DFT results

## HfZr₂Se₆ (space group R-3), 2D form, number of layers: 1
PET-MAD-S 1.6+D3(BJ) (machine-learned potential) results
cleavage energy: 0.3 J/m²

## BiSbTe₃ (space group C2/m), 2D form, 2-layer
vdW-DF-C09 results
cleavage energy: 0.5 J/m²